Compound & System & Theory & Remark & Result \\
\hline
gaseous AsH(NEt2)2 & name: bis(diethylamino)arsine & ωB97M-V//ωB97X-D3(BJ) & not checked against measurements; the ion is at best metastable & adiabatic EA -0.57 eV; VDE of the anion 0.95 eV \\
gaseous Pt(C2Me2)(CO)2 & name: (2-butyne)dicarbonylplatinum & r2SCAN-D4//ωB97X-D3(BJ) & not checked against measurements; more diffuse functions might bind the anion more; the ion is at best metastable & adiabatic EA 0.27 eV; VDE of the anion 0.28 eV \\
gaseous SbH(iPr)2 & name: hydridodiisopropylantimony & CCSD(T)//ωB97X-D3(BJ) & not checked against measurements; the ion is at best metastable & adiabatic EA -0.61 eV; VDE of the anion 0.36 eV \\
gaseous InF3(CO) & name: carbonyltrifluoroindium & PBE0-D3(BJ)//ωB97X-D3(BJ) & not checked against measurements & adiabatic EA (anion relaxes to weakly associated fragments) 2.13 eV; VDE of the anion (dissociated into weakly bound fragments) 3.67 eV \\
gaseous V(NtBu)H2 & name: (tert-butylimido)dihydridovanadium & ωB97M-V//ωB97X-D3(BJ) & not checked against measurements & adiabatic EA 1.67 eV \\
gaseous AgBr & name: silver monobromide & CCSD(T)//ωB97X-D3(BJ) & - & adiabatic EA 1.58 eV \\
gaseous CoCl(CO)3 & name: tricarbonylchlorocobalt & CCSD(T)//ωB97X-D3(BJ) & not checked against measurements; a large triples correction; a ground state's spin is unsure; spin-contaminated & adiabatic EA 2.13 eV \\
gaseous WCl3(OiPr)2 & name: trichlorodiisopropoxotungsten & ωB97M-V//ωB97X-D3(BJ) & not checked against measurements & adiabatic EA 2.42 eV \\
gaseous MoH2Cl4 & name: tetrachlorodihydridomolybdenum & PBE0-D3(BJ)//ωB97X-D3(BJ) & not checked against measurements; the neutral has a lower form; this method's vertical and adiabatic electronic energies are in an impossible order, so at least one is poor & adiabatic EA (anion rearranges during geometry optimization) 3.96 eV \\
gaseous CoCp(NMe3) & name: (cyclopentadienyl)(trimethylamine)cobalt & ωB97M-V//ωB97X-D3(BJ) & not checked against measurements; the ion is at best metastable; a dipole-bound anion wouldn't show in this basis & adiabatic EA (anion relaxes to weakly associated fragments) -0.59 eV \\
gaseous NbEt4 & name: tetraethylniobium & ωB97M-V//ωB97X-D3(BJ) & not checked against measurements & adiabatic EA (anion rearranges during geometry optimization) 0.69 eV \\
gaseous CdO & name: cadmium monoxide & CCSD(T)//ωB97X-D3(BJ) & not checked against measurements; the neutral has a lower form; this method's vertical and adiabatic electronic energies are in an impossible order, so at least one is poor & adiabatic EA 2.29 eV \\
gaseous ScCl2(thf) & name: dichloro(tetrahydrofuran)scandium & ωB97M-V//ωB97X-D3(BJ) & not checked against measurements; spin-contaminated & adiabatic EA (anion relaxes to weakly associated fragments) 0.19 eV \\
gaseous Cu(acac)(NCMe) & name: (acetonitrile)(acetylacetonato)copper & PBE0-D3(BJ)//ωB97X-D3(BJ) & not checked against measurements; the ion may have a lower form & adiabatic EA (anion rearranges during geometry optimization) 0.14 eV \\
gaseous W(PH3) & name: (phosphine)tungsten & CCSD(T)//ωB97X-D3(BJ) & not checked against measurements; a ground state's spin is unsure; the neutral has a lower form; this method's vertical and adiabatic electronic energies are in an impossible order, so at least one is poor & adiabatic EA (anion rearranges during geometry optimization) 2.14 eV \\
gaseous Fe(iPr-amd)2 & name: bis(N,N'-diisopropylacetamidinato)iron & PBE0-D3(BJ)//ωB97X-D3(BJ) & not checked against measurements; more diffuse functions might bind the anion more; the ion is at best metastable & adiabatic EA -0.34 eV; VDE of the anion -0.02 eV \\
gaseous CoCp(NCMe) & name: (acetonitrile)(cyclopentadienyl)cobalt & B2GP-PLYP-D3(BJ)//ωB97X-D3(BJ) & not checked against measurements; a ground state's spin is unsure; spin-contaminated; the ion may have a lower form & adiabatic EA 1.47 eV \\